triclinic Ag2CdGeTe3Se (#1) by HSE06 hybrid DFT -> calculated min. direct gap 0.92 eV, calculated SOC-corrected band gap 0.73 eV
monoclinic NaSnO(AsO4) (#15) by HSE06 hybrid DFT -> calculated min. direct gap 4.20 eV, density 4.79 g/cm^3, E_compound − E_competing phases -16 meV per atom
tetragonal TiSn2O6 (#136) by HSE06 hybrid DFT -> calculated min. direct gap 3.56 eV, calculated SOC-corrected band gap 3.56 eV
orthorhombic CdGaON (#29) by HSE06 hybrid DFT -> calculated min. direct gap 1.68 eV, calculated SOC-corrected band gap 1.68 eV
tetragonal Mg2CdZn2Te5 (#119) by HSE06 hybrid DFT -> calculated min. direct gap 2.33 eV, calculated SOC-corrected band gap 2.04 eV
bromellite (beryllium monoxide) by HSE06 hybrid DFT -> calculated min. direct gap 9.62 eV; vs experiment: band gap 10.4 eV
CrGeSbO6 (P42nm) by HSE06 hybrid DFT -> calculated min. direct gap 3.99 eV, density 6.19 g/cm^3, E_compound − E_competing phases -7 meV per atom
MgAs2O6 (P-31m) by HSE06 hybrid DFT -> calculated min. direct gap 5.41 eV, calculated SOC-corrected band gap 5.29 eV